Computed values

Compound & System & Method & Remark & Energy released on binding 4 free H atoms at constant charge +1 [eV] \\
\hline
Si vacancy with added 4 H near the interface of HfO₂ on Si(001) & 3.1 Å below the upper HfO₂/Si(001) interface (interface 1), in the Si & r2SCAN & one site in one model; includes a wider rearrangement of the stack; the carrier is trapped on other atoms nearby; its depth differs with its charge; not checked against measurements & 11.52 \\